Calculated properties

We ran PBEsol on VTaGe in I4/mmm (remark: without LO-TO splitting) and found that its top optical phonon is 274 cm-1.
We ran r2SCAN on Ca3AsBrCl2 in P4/mmm and found that its elastic Debye temperature is 331.2 K.
We ran PBEsol+DMFT on γ-TiAl in P4/mmm and found that its largest lasting moment of a d shell in the paramagnet is 0.308 μB, its largest instantaneous moment of a d shell is 1.660 μB and its mass enhancement of the quasiparticles is 1.301.
When WNi4Ag3 in I4/mmm is calculated with r2SCAN+rVV10, the density of states within about 0.2 eV of the Fermi level is 0.567 states/eV per atom.